Computed values

Q: What does HSE06 hybrid DFT give for an interstitial P atom in boron carbide (B4C) (Cm)?
A: The distance from the P atom to its nearest neighbour, B (charge +1) is 1.84 Å.